Simulation summary

At the HSE06+D3 level, wurtzite InBi shows a density of 7.40 g cm⁻³ and a decomposition energy (negative if stable) of 83 meV atom⁻¹.
At the DFT (r2SCAN) level, BaO3 [#41] shows a density of 4.58 g cm⁻³, a decomposition energy (negative if stable) of 103 meV atom⁻¹ and an E_coh of 4.08 eV/atom.
According to r2SCAN+rVV10, PdTeI [#131] has a density of 6.81 g cm⁻³, a decomposition energy (negative if stable) of -36 meV atom⁻¹, an E_coh of 3.15 eV/atom and a density of states at the Fermi energy of 0.31 per eV per atom.
According to r2SCANh, NdBi3O6 [#146] has a density of 8.85 g cm⁻³ and a decomposition energy (negative if stable) of 102 meV atom⁻¹.
At the DFT (r2SCAN) level, Mg2VO3 [#164] shows a density of 4.34 g cm⁻³, a decomposition energy (negative if stable) of 10 meV atom⁻¹ and an E_coh of 5.50 eV/atom.
At the r2SCAN+rVV10 level, In4GeSb2Te [I-42m] shows a density of 5.60 g cm⁻³, a decomposition energy (negative if stable) of 6 meV atom⁻¹ and an E_coh of 3.05 eV/atom.
At the DFT (r2SCAN) level, Sc3Ni4Ge4 [#71] shows a density of 6.67 g cm⁻³, a decomposition energy (negative if stable) of -22 meV atom⁻¹, an E_coh of 4.96 eV/atom and a density of states at the Fermi energy of 0.46 per eV per atom.
According to DFT (r2SCAN), MnFe5Al6 [#123] has a density of 5.30 g cm⁻³, a decomposition energy (negative if stable) of 10 meV atom⁻¹, an E_coh of 4.27 eV/atom and a density of states at the Fermi energy of 0.34 per eV per atom.
At the DFT (r2SCAN) level, Y3Sb2Te [#139] shows a density of 5.94 g cm⁻³, a decomposition energy (negative if stable) of 11 meV atom⁻¹, an E_coh of 4.77 eV/atom and a density of states at the Fermi energy of 0.29 per eV per atom.
According to r2SCAN+rVV10, MgAu2 [#63] has a density of 13.52 g cm⁻³, a decomposition energy (negative if stable) of 4 meV atom⁻¹, an E_coh of 3.60 eV/atom and a density of states at the Fermi energy of 0.25 per eV per atom.
According to r2SCAN+U, CaCu2Sc2O6 [#12] has a density of 4.65 g cm⁻³ and a decomposition energy (negative if stable) of 273 meV atom⁻¹.
According to DFT (r2SCAN), CaIrIn4 [#51] has a density of 8.26 g cm⁻³, a decomposition energy (negative if stable) of -17 meV atom⁻¹, an E_coh of 3.60 eV/atom and a density of states at the Fermi energy of 0.21 per eV per atom.